Crystal, Symmetry, System, Functional, Remark, ΔE_sub [eV]
Ga5Al3P5As3, P1, "Zn substituting for Al (next to 1 As, 1 Ga and 2 P), 1 in 6", DFT-PBEsol, -, 0.8
Cu3SbS4, Pmn21, "Sn substituting for Cu (site 2 of 2), 1 in 12", PET-MAD-S 1.6 (machine-learned potential), -, 0.9
Sc3Cu2Ga9, "C2/m, #12", "Hf atom occupying a Sc lattice site (Hf_Sc) (next to 2 Cu and 10 Ga), on 1 of 6 sublattice sites", DFT-r2SCAN, -, 0.8
Sr2Ni9Ga, "Cmmm, #65", "Sn atom occupying a Ga lattice site (Sn_Ga), on 1 of 4 sublattice sites", DFT-r2SCAN, doubtful, 0.4
defect chalcopyrite HgAl2S4, -, "Si atom occupying an Al lattice site (Si_Al) (site 1 of 2), on 1 of 10 sublattice sites", DFT-PBEsol, -, 2.2
kesterite copper zinc tin selenide, -, "Hf atom occupying a Cu lattice site (Hf_Cu) (site 1 of 2), on 1 of 10 sublattice sites", DFT-r2SCAN, doubtful, -0.1
ZrIrPtZn, I-4m2, "Hf substituting for Zr, 1 in 8", DFT-r2SCAN, -, -0.2
Sr3MgIn, C2/c, "Si substituting for In, 1 in 6", DFT-r2SCAN, -, 0.5
Ca3MgN, "Pm-3m, #221", "Fe atom occupying a Mg lattice site (Fe_Mg), on 1 of 8 sublattice sites", DFT-PBEsol, -, 2.3
Bi2S2Se, -, "I substituting for Se in a sheet, 1 in 7", DFT-r2SCAN, -, 1.0
hexagonal diamond elemental silicon, -, "substitutional Au impurity (Au_Si), on 1 of 48 sublattice sites", DFT (LDA), doubtful: it includes the strain energy of another functional's geometry, 1.2
La2Pd4AuSb3, "C222, #21", "Cu atom occupying a Pd lattice site (Cu_Pd) (site 2 of 3), on 1 of 12 sublattice sites", DFT-PBEsol, -, 0.8